DFT results

Formula  Case  Functional  Remark  Shortest In_ads–F_surf bond distance [Å]  Largest change in In-C bond length on adsorption [Å]
InMe3 adsorbed on Si(100)-(2×1), with one F on each dimer atom  coverage 0.85 per nm², intact  r2SCAN+rVV10  at best metastable, as a reacted form is lower in r2SCAN+rVV10  2.53  0.029